DFT results

trigonal Al4In2As3P3 in No. 156 by DFT-HSE06 => calculated minimum direct band gap 1.872 eV
cubic AuNi4Ti in No. 216, at 5 GPa by DFT-PBEsol => atomic volume 11.8 Å³/atom
tetragonal CdSb2 in No. 98 by PET-MAD-S 1.6 (machine-learned potential) => Voigt–Reuss–Hill shear modulus 17.85 GPa, aggregate Young's modulus Y (VRH) 45.26 GPa, stiffness matrix element C11 40.86 GPa, stiffness matrix element C12 25.69 GPa, stiffness matrix element C13 25.73 GPa, stiffness matrix element C33 60.71 GPa
orthorhombic V5Hf in No. 65 by DFT-r2SCAN (remark: without LO-TO splitting) => highest phonon wavenumber at q = 0 (without LO–TO splitting) 261 1/cm
PtCu3 in Pmm2, -3% uniaxial strain along [010] by PET-OMat-S (machine-learned potential) => strain-induced change in total energy 7.562 meV atom⁻¹, uniaxial stress (tension positive) -6.194 GPa
cubic CoCr in No. 221 by DFT-r2SCAN => magnetic moment per atom 0.75 μB per atom
monoclinic Ca2GeS4 in No. 11 by DFT-PBEsol => atomic volume 22.2 Å³/atom
tetragonal AgNi2Sc3 in No. 123, +2.4% biaxial strain in the (100) plane by DFT-PBEsol => atomic volume 16.9 Å³/atom
trigonal NbZrC in No. 164 by DFT-r2SCAN => lattice constant a 3.218 Å, c 20.89 Å, calculated density 6.954 g cm⁻³, ⟨dNN⟩ 2.242 Å, minimum first-shell distance around C 2.201 Å, distance from C to its farthest first-shell neighbor 2.306 Å
triclinic C4H10N4O2 in No. 2, at 1 GPa by DFT (LDA) (remark: doubtful: the cells may differ in a second way, such as a distortion that only some of them made, so their differences needn't come from the stated change) => hole eff. mass (directional harmonic avg.) 7.804 m_e
rhombohedral Co4FeSi2 in No. 166 by PET-OMat-S (machine-learned potential) => atomic volume 11.6 Å³/atom
orthorhombic TiLa3O4Cl5 in No. 62 by DFT-PBEsol => hole eff. mass (directional harmonic avg.) 0.882 m_e
V2MoO8 in Cmm2, +1.5% uniaxial strain along [100] by GLLB-SC => hole eff. mass (directional harmonic avg.) 2.044 m_e
tetragonal HfYGe in No. 129 by MACE-MPA-0 (machine-learned potential) => Voigt–Reuss–Hill shear modulus 49.10 GPa, aggregate Young's modulus Y (VRH) 122.5 GPa, stiffness matrix element C11 131.5 GPa, stiffness matrix element C12 67.40 GPa, stiffness matrix element C13 43.54 GPa, stiffness matrix element C33 154.3 GPa
orthorhombic C12H14Ru in No. 19, at 4.5 GPa by PET-OMAD-S+D3(BJ) (machine-learned potential) => frequency of the lowest Γ-point optical mode (negative values denote imaginary frequencies) 48.18 1/cm
Ba2HfOS3 in Immm by SCAN0 => calculated electronic band gap 3.50 eV